Calculated properties

formula, space group, system, theory, remark, result
a-SiO₂ (4.1 OH/nm²), -, "band of the antisymmetric Si-O stretch of O bonded to two Si (the lower in wavenumber of 2 such; one mode per cell) at the reacting site after the step O-H* + O-SiMe2(NMe2)* → (O)2SiMe2* + HNMe2 (earlier: SiMe2(NMe2)2 binds at O-H and loses NMe2 as HNMe2), 1.5 nm² cell", r2SCAN+rVV10, "one small patch, and a learned potential made the glass; the product may have lower forms", d_avg of the bonds involved in the stretching mode 1.647 Å; longitudinal Cartesian force constant between the bonded atoms 21.9 eV/Å²; band composition (share of the assigned motion) 71 %
Ni3Al, Pm-3m, "randomly placed Al vacancies, 2.9 per 100 lattice sites, or 12% of the Al sites, begun with parallel moments", PBEsol, -, mass density 7.75 g/cm³; ΔV/V_0 vs. the defect-free crystal with equal site count (uncertainty ≥ 0.5 percentage points) -1.4 %
gaseous W(PH2)Cl4, -, -, ωB97X-D3(BJ), -, electric dipole moment 1.57 D
amorphous In-Ga-Zn oxide (In:Ga:Zn = 10:1:1), -, "O atom (bonded to 2 In and 1 Ga; 2.80 Å from the defect) at an O vacancy holding one H (charge +1; as H on metal; the missing O was bonded to 2 In and 1 Ga; nearest metals Ga at 2.0 Å, In at 2.3 Å, In at 2.7 Å, Zn at 3.7 Å and Ga at 3.8 Å)", r2SCAN, "not checked against measurements; a learned potential made the glass; without the cell's charged background, about 0.2 eV higher per unit of positive charge; with the core hole its sign may differ", initial-state O 1s core-level shift (CLS) from the mean O binding energy in the defect-free film 0.11 eV; initial-state ΔBE(O 1s) vs. the same atom without the defect 0.13 eV
gaseous Ru(C2H5)Cl2I(CO)2, -, -, ωB97X-D3(BJ), "a species has a lower, rearranged form", electric dipole moment 5.22 D
V_O near the interface of amorphous SiO₂ deposited on monolayer MoS₂, -, "3.2 Å into the amorphous SiO2 from interface 2, at a site bonded to 2 Si", HSE06+D3(BJ), one site in one model, "net spin moment, q = +2 0.00 Bohr magnetons; shortest Si-Si distance across the vacancy in charge state +2 4.45 Å"
Ge(111) surface with H termination, -, "reaction SiCl2(g) + H* → SiHCl2* (insertion in a surface bond) at a surface Ge atom, 1.25 nm² cell", HSE06-D3(BJ)//r2SCAN+rVV10, not checked against measurements, reactant adsorption energy (negative if bound) -0.67 eV; energy of the product relative to the separated reactants -2.25 eV
InAlP₂, P4̄m2, B at an interstitial site, HSE06, a lower state may be missing; this method missed its lab check, most positive stable charge 3 e
Ni(CO)₂* dissociation to Ni(CO)* + CO* on NiAl(100)-Al, -, -, RPBE//rev-vdW-DF2, -, "intrinsic activation energy of the surface step, from the adsorbed reactant 0.73 eV"
interstitially incorporated H in amorphous In–Ga–Sn–Zn–O (atomic ratio In:Ga:Sn:Zn = 2:1:1:2), -, "145-atom sample no. 2, Fermi level at the conduction band minimum, against ½H2", HSE06 (relaxed in HSE06), "a learned potential made the glass; the activation energy is too high, to judge by measurements on In-Ga-Zn oxides", "E_f + E_m (lowest formation energy, long-range migration barrier), q = +1 0.27 eV"
the reaction RuCp2* → Ru(Cp)* + (Cp)* on Ru(0001) precovered with 7.5 CO per nm², -, 1.59 nm² cell, harmonic transition-state theory on RPBE//rev-vdW-DF2, "any barrier to entering the layer is left out; DFT didn't follow the whole path; may be too fast, as any rise to the separated fragments isn't counted", "log10 of the reactive sticking coefficient at 300 °C, neglecting site blocking by the layer -25.0"
the gas-phase ligand exchange MoH(O)2Cl + SiH4 → MoH2(O)2 + SiH3Cl, -, -, ωB97M-V//ωB97X-D3(BJ), not checked against measurements, ΔH‡(298 K) relative to separated reactants on the singlet surface 82.8 kJ mol⁻¹